Q: What does r2SCAN+rVV10 with HSE06 band edges give for a WSeTe/Mo0.75W0.25Te2 heterobilayer (remark: this method failed a lab check: barrier for holes)?
A: The band offset VBM(Mo0.75W0.25Te2) − VBM(WSeTe) is -0.298 eV.

Q: What does r2SCAN+rVV10 with HSE06 band edges give for a MoSeS/WS2 heterobilayer (remark: this method failed a lab check: barrier for holes)?
A: The band offset VBM(WS2) − VBM(MoSeS) is 0.447 eV.

Task: estimate the r2SCAN+rVV10 with HSE06 band edges result for a GaSe/InSe heterobilayer (remark: this method failed a lab check: barrier for holes).
Answer: band offset VBM(InSe) − VBM(GaSe) -0.131 eV

Q: What does r2SCAN+rVV10 with HSE06 band edges give for LaOBr on ZrS3 (remark: this method failed a lab check: barrier for holes)?
A: The band offset VBM(ZrS3) − VBM(LaOBr) is 1.28 eV.

Task: estimate the r2SCAN+rVV10 with HSE06 band edges result for PtSeS on HfS2 (remark: this method failed a lab check: barrier for holes).
Answer: band offset VBM(HfS2) − VBM(PtSeS) -0.154 eV

Q: What does r2SCAN+rVV10 with HSE06 band edges give for a Bi2Te2Se/HfNBr heterobilayer (remark: this method failed a lab check: barrier for holes)?
A: The band offset VBM(HfNBr) − VBM(Bi2Te2Se) is -1.38 eV.

Q: What does r2SCAN+rVV10 with HSE06 band edges give for an In2Se3-tet/MoS2 heterobilayer (remark: this method failed a lab check: barrier for holes)?
A: The band offset VBM(MoS2) − VBM(In2Se3-tet) is -0.741 eV.

Q: What does r2SCAN+rVV10 with HSE06 band edges give for a BN/ZrNCl heterobilayer (remark: this method failed a lab check: barrier for holes)?
A: The band offset VBM(ZrNCl) − VBM(BN) is -0.755 eV.